First-principles data

Formula; Symmetry; Method; Calculated bandgap energy [eV]
trigonal HfZrTiSe₆; P312, trigonal; OFR2; 0.22